DFT results

* solution-phase equilibrium [Cu(C3H3O4)(H2O)4]⁺ ⇄ [Cu(C3H2O4)(H2O)3] + H⁺ + H2O (solvent: water), ligand, in any protonation state: malonate: PBE0-D3(BJ)/SMD//B3LYP-D4 with no outer waters and a literature proton hydration energy (remark: the same calculation in ωB97M-V/SMD missed its lab check; the method's mean absolute error on like measurements is 4.1 log units) acid ionization constant (pK_a) at 25 °C -1.2
* As substituting for Si at the (114)[1-10] symmetric tilt grain boundary in C11b WSi2, one solute atom per 0.82 nm²: DFT (PBEsol) (remark: not checked against measurements) E_seg at the most stable segregation site, relative to a substitutional site in bulk WSi2 (negative if bound) -0.60 eV
* amorphous indium gallium zinc oxide with an atomic ratio of In:Ga:Zn = 1:3:2, O atom (bonded to 1 In and 2 Ga; 3.85 Å from the defect) at interstitial H (charge -1; as a hydroxyl; nearest metals Zn at 2.4 Å, In at 2.7 Å, In at 2.8 Å, Ga at 2.8 Å and Ga at 3.0 Å): r2SCAN meta-GGA (remark: such values missed their lab check; a learned potential made the glass; it may ionize in a larger cell; metals trap two of the electrons, and in HSE06 such forms are almost never as stable as charge +1) ¹⁷O quadrupole coupling constant (C_Q) -4.09 MHz, ηQ 0.72
* gas-phase dissociative electron attachment e⁻ + Ir(hfac)(CO) → Ir(CO) + hfac⁻, hfac: hexafluoroacetylacetonato: r²SCAN-D4//ωB97X-D3(BJ) (remark: not checked against measurements) thermochemical threshold at 0 K -0.12 eV
* W2N (I41/amd), silicon atoms randomly occupying tungsten lattice sites, concentration 9% on the tungsten sublattice, 6.2 per 100 sites overall: DFT (PBEsol) (remark: many defects may have changed form on relaxing) shortest Si–Si distance 2.31 angstrom, minimum interatomic distance r_min for Si-N pairs 1.75 angstrom, minimum interatomic distance r_min for Si-W pairs 2.41 angstrom, shortest N–N distance 2.43 angstrom, minimum interatomic distance r_min for N-W pairs 2.02 angstrom, shortest W–W distance 2.60 angstrom
* ZrO2 + 6.25 at.% Sc (cation basis), orthorhombic Pbca, antipolar, with 1.56% of O sites empty to balance the dopant charge, epitaxially strained to the (111) plane of the polar phase at -1% biaxial strain, in its own lowest-energy orientation, single Zr30Sc2O63 SQS: DFT-LDA (remark: not checked against measurements) min(apc, bpc, cpc) 4.970 angstrom, middle pseudocubic lattice parameter 5.033 angstrom, longest pseudocubic lattice parameter 5.178 angstrom
* elementary step SiH3N(CH3)2* → SiH2N(CH3)2* + H* on the Si-terminated (210) surface of HfSi (cell with b < c < a): RPBE//rev-vdW-DF2 ETS − EIS, with the adsorbed reactant as initial state 0.12 eV, transition-state level on the energy profile, with the gas-phase reactant as zero -0.49 eV
* bixbyite In2O3 (Ia-3), substitutional Na on the In site (Na_In), -2 charge state, on the 6-fold coordinated In site (In–O = 2.18 Å): r2SCAN meta-GGA (remark: such values missed their lab check) initial-state O 1s BE shift vs. the perfect crystal (avg. of 6 atoms, 2.3 Å from defect center) -1.36 eV
* monoclinic Ga2O3, substitutional F on the O site neighboring a vacancy on the Ga sublattice (F_O–V_Ga), charge -2, on the Ga site with 4 O at 1.84 to 1.87 Å, the Ga site with 4 O at 1.84 to 1.87 Å, the Ga site with 4 O at 1.84 to 1.87 Å and the O site with 3 Ga at 1.84 to 1.94 Å: r2SCAN meta-GGA (remark: such values missed their lab check, which had only other elements) initial-state Ga 2p core-level binding energy shift relative to the pristine crystal for an atom 0.9 Å from the defect center -0.85 eV, initial-state Ga 2p core-level binding energy shift relative to the pristine crystal for an atom 2.5 Å from the defect center -1.16 eV, initial-state Ga 2p core-level binding energy shift relative to the pristine crystal for an atom 5.4 Å from the defect center -0.18 eV, initial-state Ga 2p core-level binding energy shift relative to the pristine crystal for an atom 5.5 Å from the defect center -0.20 eV
* gas-phase reaction B(NMe2)2(OH) → B(NMe2)(OH) + NMe2: PBE0-D3(BJ) length of the B-N bond to the dissociating ligand before dissociation 1.432 angstrom, total Mayer-Wiberg bond order to the leaving ligand 1.11, relaxed stretching force constant of the bond being broken 537 N/m, atoms-in-molecules (AIM) charge on the leaving ligand in the reactant -0.75 e, electronic bond dissociation energy without fragment relaxation 473 kJ mol⁻¹
* the gas-phase ligand exchange ZnCl2 + Si2H6 → ZnHCl + SiH3SiH2Cl: transition-state theory with Eckart tunneling on r²SCAN-D4//ωB97X-D3(BJ) (remark: not checked against measurements) log10 of the bimolecular rate constant in cm³/(molecule·s) at 100 °C (high-pressure limit) -25.0, log10 of the bimolecular rate constant in cm³/(molecule·s) at 200 °C (high-pressure limit) -22.5, log10 of the bimolecular rate constant in cm³/(molecule·s) at 300 °C (high-pressure limit) -20.9, log10 of the bimolecular rate constant in cm³/(molecule·s) at 400 °C (high-pressure limit) -19.7
* PtGa (P213), r2SCAN structure: r²SCAN + SOC + Boltzmann transport with a constant relaxation time (remark: the same calculation in r2SCAN missed its lab check on Hall coefficients for a constant mean free path) ordinary low-field Hall coefficient RH at 295 K (negative for electrons) 6.06 ×10⁻¹⁰ m³/C
* otherwise H-terminated Si(110), band of the rock of SiH3 bonded to Si (2 modes per cell) at the reacting site after the step Si2H6(g) → Si2H5* + H* (at two bonded surface atoms (bare Si and bare Si)), computational cell 1.3 nm² in area: rev-vdW-DF2 (remark: not checked against measurements; the product may have lower forms) infrared intensity I⊥ (per cell, field perpendicular to the surface plane) 11 km/mol
* two-atom system of uncharged P and As in free space, pair energy minus the sum of the isolated-atom energies, lowest state found: scalar-relativistic PBE0 (remark: not checked against measurements) interaction energy at a separation of 1.8 Å -3.449 eV, interaction energy at a separation of 2 Å -4.181 eV
* monoclinic HfO2, interstitial H neighboring the O self-interstitial (H_i–O_i), charge -1, C1 symmetry, local vibrational mode: the highest of 3, mainly a stretch of O-H: RPBE at r²SCAN's lattice ν_harm 3542 cm⁻¹
* gas-phase dissociative ionization e⁻ + Si(NEt2)(OMe)2 → Si(NEt2)(OMe)⁺ + OCH3 + 2 e⁻: r²SCAN-D4//ωB97X-D3(BJ) (remark: not checked against measurements) thermochemical threshold at 0 K 10.36 eV